BeZnS2 (P3m1) was studied in PBEsol, where its lowest optical phonon at the zone centre (negative if imaginary) equals 107.4 cm⁻¹, its mean lattice thermal conductivity at 300 K equals 30.19 W/(m K), its lattice thermal conductivity across the c axis at 300 K equals 32.94 W/(m K), its lattice thermal conductivity along the c axis at 300 K equals 24.71 W/(m K), its mean lattice thermal conductivity at 300 K with a single isotope of each element equals 32.58 W/(m K) and its mean electronic relative permittivity equals 5.704. Ti₃Co (P4/mmm) was studied in PBEsol, where its lowest optical phonon at the zone centre (negative if imaginary) equals 152.8 cm⁻¹.